Calculated properties

According to HSE, a Pd atom occupying a Zn lattice site (Pd_Zn) in sphalerite ZnSe has a shortest Pd–Se bond length, q = +1 of 2.46 angstrom, a displacement of Pd from the lattice site in charge state +1 of 0.06 angstrom, a shortest Pd–Se bond length, q = 0 of 2.46 angstrom, a displacement of Pd from the lattice site in charge state 0 of 0.21 angstrom, a shortest Pd–Se bond length, q = -1 of 2.48 angstrom and a displacement of Pd from the lattice site in charge state -1 of 0.04 angstrom.